formula, case, theory, remark, thermochemical threshold energy at 0 K [eV]
the gas-phase dissociative electron attachment e⁻ + AlEt → Al⁻ + C2H5, -, CCSD(T)//ωB97X-D3(BJ), not checked against measurements, 2.34
loss of Cl⁻ from VCl₄ on gas-phase electron attachment to leave neutral VCl₃, -, B2GP-PLYP-D3(BJ)//ωB97X-D3(BJ), not checked against measurements, -0.17
gas-phase dissociative electron attachment e⁻ + PHMe2 → PMe2 + H⁻, -, PBE0-D3(BJ)//ωB97X-D3(BJ), not checked against measurements, 2.65
RuClBr + Br⁺ + 2e⁻ channel in the electron ionization of gas-phase RuClBr₂, -, ωB97M-V//ωB97X-D3(BJ), not checked against measurements, 13.46
gas-phase ion-pair formation e⁻ + SiCl2(NEt2) → SiCl2⁻ + NEt2⁺ (rearranged) + e⁻, -, PBE0-D3(BJ)//ωB97X-D3(BJ), not checked against measurements, 6.17
gas-phase ion-pair formation e⁻ + SiH2(OEt)2 → SiH(OEt)2⁺ + H⁻ + e⁻, -, PBE0-D3(BJ)//ωB97X-D3(BJ), not checked against measurements, 9.48
the gas-phase dissociative ionization e⁻ + HfCl3(acac) → HfCl3 + acac⁺ (rearranged) + 2 e⁻, acac: acetylacetonato, PBE0-D3(BJ)//ωB97X-D3(BJ), not checked against measurements, 13.83
"dipolar dissociation (DD) channel e + SiF₃(OCH₂CF₃) → F⁻ + [SiF₂(OCH₂CF₃)]⁺ + e (gas phase, rearranged cation)", -, B2GP-PLYP-D3(BJ)//ωB97X-D3(BJ), not checked against measurements, 10.10